Calculated properties

r2SCAN+U run on Ba5Nd8Mn4O21 (I4/m) finished: largest spin moment within a sphere without 4f moments = 3.99 μB, best other order less best altermagnet = -0.6 meV per magnetic atom